Simulation summary

O6 Si2 Ti1 (C2/c), Al substituting for Ti by DD-RSH-CAM → (1+/0) CTL above the VBM 2.02 eV, (1+/0) CTL below the CBM 5.42 eV, (0/1-) CTL above the VBM 2.57 eV, (0/1-) CTL below the CBM 4.88 eV
quartz (SiO<sub>2</sub>) (P3<sub>2</sub>21), pair made of Ga substituting for Si and C substituting for Si by hybrid DFT (HSE06) → binding energy E<sub>b</sub> (energy cost of separating the pair) for (C<sub>Si</sub>-Ga<sub>Si</sub>)<sup>0</sup> formed from C<sub>Si</sub><sup>0</sup> + Ga<sub>Si</sub><sup>0</sup> 1.23 eV, binding energy E<sub>b</sub> (energy cost of separating the pair) for (C<sub>Si</sub>-Ga<sub>Si</sub>)<sup>1-</sup> formed from C<sub>Si</sub><sup>0</sup> + Ga<sub>Si</sub><sup>1-</sup> 0.51 eV
rubidium platinum arsenide (Rb<sub>2</sub>PtAs<sub>2</sub>) (Cmcm), (010) surface, Rb termination above 2 As, from the bulk band edges by r2SCAN+rVV10 (remark: The ionisation energy lies outside the usual range, so it may be wrong) → E<sub>vac</sub> − E<sub>CBM</sub> 0.9 eV
silver tantalum sulfide (AgTaS<sub>3</sub>) (Cmcm), interstitial Ag, at the chemical potential limit most favorable to the defect by r2SCAN with HSE06 band edges → defect formation enthalpy with the Fermi energy at midgap 0.76 eV